NbMoO$_{5}$ in Amm2 by DFT (PBE) -> near-E$_{F}$ spin polarization 15.56 %, largest atomic spin magnetic moment 0.325 μB